[optB88-vdW on rev-vdW-DF2 geometries] (0001) face of bare titanium, ordered monolayer of the amine C8H19N (R-NH2 → RNH2*, R = octyl), 4.49 molecules per square nanometre, with 1 in the computational cell (remark: this kind of calculation missed its lab check; r2SCAN+rVV10's magnetism here may be an artefact; such changes were mostly too negative; noisy by about 0.05 eV; without spin, though the layer may be magnetic): coating-induced work function change = -2.72 eV
[BEEF-vdW on rev-vdW-DF2 geometries] (0001) face of bare rhenium, ordered monolayer of the carboxylic acid C13H26O2 (R-COOH → RCOO* + ½ H2, R = dodecyl), 3.81 molecules per square nanometre, with 1 in the computational cell (remark: this kind of calculation missed its lab check; such changes were mostly too negative): coating-induced work function change = -1.54 eV
[r²SCAN+rVV10 on rev-vdW-DF2 geometries] (111) face of bare nickel, ordered monolayer of the phosphonic acid C12H27O3P (R-PO(OH)2 → RPO3* + H2, R = dodecyl), 3.21 molecules per square nanometre, with 1 in the computational cell (remark: this kind of calculation missed its lab check; such changes were mostly too negative): coating-induced work function change = -0.73 eV
[optB88-vdW on rev-vdW-DF2 geometries] (111) face of bare gold, ordered monolayer of the carboxylic acid C7H5F9O2 (R-COOH → RCOO* + ½ H2, R = 1H,1H,2H,2H-perfluorohexyl), 3.43 molecules per square nanometre, with 1 in the computational cell (remark: this kind of calculation missed its lab check; such changes were mostly too negative; noisy by about 0.05 eV; without the herringbone reconstruction): coating-induced work function change = 1.07 eV
[r²SCAN+rVV10 on rev-vdW-DF2 geometries] clean wurtzite ZnO(10-10), ordered monolayer of the phosphonic acid C12H11O3P (R-PO(OH)2 → RPO3H* + H*, R = biphenyl-4-yl, H* on a surface anion), 2.98 molecules per square nanometre, with 1 in the computational cell (remark: this kind of calculation missed its lab check; such changes were mostly too negative): vacuum level shift ΔE_vac on coating, excluding band bending = -0.47 eV
[rev-vdW-DF2] (111) face of bare platinum, ordered monolayer of the phosphonic acid C18H39O3P (R-PO(OH)2 → RPO3* + H2, R = octadecyl), 5 molecules per square nanometre, with 1 in the computational cell (remark: this kind of calculation missed its lab check; such changes were mostly too negative): coating-induced work function change = -1.78 eV
[optB88-vdW on rev-vdW-DF2 geometries] (0001) face of bare cobalt, ordered monolayer of the phosphonic acid C12H11O3P (R-PO(OH)2 → RPO3H* + ½ H2, R = biphenyl-4-yl), 3.81 molecules per square nanometre, with 2 in the computational cell (remark: this kind of calculation missed its lab check; such changes were mostly too negative; noisy by about 0.05 eV): coating-induced work function change = -2.31 eV
[BEEF-vdW on rev-vdW-DF2 geometries] (111) face of bare palladium, ordered monolayer of the amine C4H11N (R-NH2 → RNH2*, R = butyl), 5.09 molecules per square nanometre, with 1 in the computational cell (remark: this kind of calculation missed its lab check; r2SCAN+rVV10's magnetism here may be an artefact; such changes were mostly too negative): coating-induced work function change = -3.08 eV
[optB88-vdW on rev-vdW-DF2 geometries] pristine (110) surface of rutile TiO2, ordered monolayer of the carboxylic acid C3H6O2 (R-COOH → RCOO* + H*, R = ethyl, H* on a surface anion), 2.61 molecules per square nanometre, with 1 in the computational cell (remark: this kind of calculation missed its lab check; sensitive to the slab's thickness; such changes were mostly too negative): vacuum level shift ΔE_vac on coating, excluding band bending = -1.63 eV
[BEEF-vdW on rev-vdW-DF2 geometries] bare tetragonal SrTiO3(001), SrO-ended, ordered monolayer of the thiol C10H5F17S (R-SH → RS* + H*, R = 1H,1H,2H,2H-perfluorodecyl, H* on a surface anion), 2.2 molecules per nm², 2 per cell (remark: this kind of calculation missed its lab check; such changes were mostly too negative): vacuum level shift ΔE_vac on coating, excluding band bending = 1.92 eV
[r²SCAN+rVV10 on rev-vdW-DF2 geometries] bare monoclinic WO3(001) substrate, ordered monolayer of the thiol C7H8S (R-SH → RS* + H*, R = benzyl, H* on a surface anion), 3.69 molecules per square nanometre, with 2 in the computational cell (remark: this kind of calculation missed its lab check; such changes were mostly too negative; protons moved, so the layer isn't quite the equation's product): vacuum level shift ΔE_vac on coating, excluding band bending = -2.03 eV
[BEEF-vdW on rev-vdW-DF2 geometries] bare MgO(100), ordered monolayer of the carboxylic acid C9H18O2 (R-COOH → RCOO* + H*, R = octyl, H* on a surface anion), 3.25 molecules per nm², 2 per cell (remark: this kind of calculation missed its lab check; such changes were mostly too negative): vacuum level shift ΔE_vac on coating, excluding band bending = 0.79 eV
[optB88-vdW on rev-vdW-DF2 geometries] β-Si3N4(0001) with surface densities of 6.0 nm⁻² for OH and 6.0 nm⁻² for NH, ordered monolayer of the aminosilane C10H16F9NSi (O-H* + R-SiMe2(NMe2) → O-SiMe2R* + HNMe2, R = 1H,1H,2H,2H-perfluorohexyl), 2 molecules per square nanometre, with 1 in the computational cell (remark: this kind of calculation missed its lab check; such changes were mostly too negative): vacuum level shift ΔE_vac on coating, excluding band bending = -0.39 eV
[r²SCAN+rVV10 on rev-vdW-DF2 geometries] OH-saturated 4H-SiC(0001), each outermost Si carrying one OH, ordered monolayer of the silanetriol C4H12O3Si (O-H* + R-Si(OH)3 → O-Si(OH)2R* + H2O, R = butyl), 4.88 molecules per square nanometre, with 2 in the computational cell (remark: this kind of calculation missed its lab check; on the hexagonally stacked one of this polytype's two terraces; such changes were mostly too negative; the silanes aren't cross-linked; the uncoated slab has two close forms, which differ in work function): vacuum level shift ΔE_vac on coating, excluding band bending = -0.26 eV
[r²SCAN+rVV10 on rev-vdW-DF2 geometries] bare CoSi2(111), ending in a Si-Co-Si trilayer, ordered monolayer of the carboxylic acid C19H38O2 (R-COOH → RCOO* + ½ H2, R = octadecyl), 4.1 molecules per square nanometre, with 2 in the computational cell (remark: this kind of calculation missed its lab check; such changes were mostly too negative): coating-induced work function change = -2.74 eV
[rev-vdW-DF2] (110) face of bare tantalum, ordered monolayer of the thiol C11H24S (R-SH → RS* + ½ H2, R = undecyl), 4.35 molecules per square nanometre, with 1 in the computational cell (remark: this kind of calculation missed its lab check; such changes were mostly too negative): coating-induced work function change = -2.36 eV
[optB88-vdW on rev-vdW-DF2 geometries] (111) face of bare iridium, ordered monolayer of the phosphonic acid C6H7O3P (R-PO(OH)2 → RPO3* + H2, R = phenyl), 4.49 molecules per square nanometre, with 2 in the computational cell (remark: this kind of calculation missed its lab check; such changes were mostly too negative; noisy by about 0.05 eV): coating-induced work function change = -1.96 eV
[r²SCAN+rVV10 on rev-vdW-DF2 geometries] (0001) face of bare ruthenium, ordered monolayer of the thiol C18H38S (R-SH → RS* + ½ H2, R = octadecyl), 3.97 molecules per square nanometre, with 1 in the computational cell (remark: this kind of calculation missed its lab check; such changes were mostly too negative): coating-induced work function change = -1.53 eV
[r²SCAN+rVV10 on rev-vdW-DF2 geometries] bare Al(111), ordered monolayer of the thiol C8H18S (R-SH → RS* + ½ H2, R = octyl), 4.15 molecules per nm², 2 per cell (remark: this kind of calculation missed its lab check; such changes were mostly too negative; a thicker slab binds a little more weakly): coating-induced work function change = -0.98 eV
[r²SCAN+rVV10 on rev-vdW-DF2 geometries] adsorbate-free AlN(10-10), ordered monolayer of the thiol C6HF5S (R-SH → RS* + H*, R = pentafluorophenyl, H* on a surface anion), 4.32 molecules per square nanometre, with 2 in the computational cell (remark: this kind of calculation missed its lab check; such changes were mostly too negative): vacuum level shift ΔE_vac on coating, excluding band bending = 1.01 eV
[r²SCAN+rVV10 on rev-vdW-DF2 geometries] (110) face of bare copper, ordered monolayer of the phosphonic acid C6H7O3P (R-PO(OH)2 → RPO3H* + ½ H2, R = phenyl), 3.72 molecules per square nanometre, with 1 in the computational cell (remark: this kind of calculation missed its lab check; such changes were mostly too negative; a thicker slab binds a little more weakly): coating-induced work function change = -1.05 eV
[rev-vdW-DF2] (111) face of bare silver, ordered monolayer of the phosphonic acid C12H11O3P (R-PO(OH)2 → RPO3H* + ½ H2, R = biphenyl-4-yl), 4.63 molecules per square nanometre, with 2 in the computational cell (remark: this kind of calculation missed its lab check; such changes were mostly too negative): coating-induced work function change = -0.94 eV
[optB88-vdW on rev-vdW-DF2 geometries] clean β-Ga2O3(010), ordered monolayer of the sulfonic acid C18H38O3S (R-SO3H → RSO3* + H*, R = octadecyl, H* on a surface anion), 2.91 molecules per square nanometre, with 2 in the computational cell (remark: this kind of calculation missed its lab check; such changes were mostly too negative): vacuum level shift ΔE_vac on coating, excluding band bending = -0.46 eV
[rev-vdW-DF2] monoclinic HfO2(001) hydroxylated to 7.6 bridging OH nm⁻², ordered monolayer of the silanetriol C18H40O3Si (O-H* + R-Si(OH)3 → O-Si(OH)2R* + H2O, R = octadecyl), 3.79 molecules per square nanometre, with 1 in the computational cell (remark: this kind of calculation missed its lab check; such changes were mostly too negative; the silanes aren't cross-linked): vacuum level shift ΔE_vac on coating, excluding band bending = -0.64 eV